model SiOCH: methylated a-SiO<sub>2</sub>, 2.8 Si-CH<sub>3</sub> nm⁻², 1.4 OH nm⁻², acetone adsorbed, at a gas pressure of 10 Pa, in a 1.45 nm² simulation cell / transition-state theory on HSE06-D3(BJ)//r²SCAN+rVV10 (remark: not checked against measurements; one patch of a glass that a learned potential made; the slab may have a lower form) / log10 of the equilibrium fractional coverage by the intact molecule, ignoring reactions (250 °C): -5.1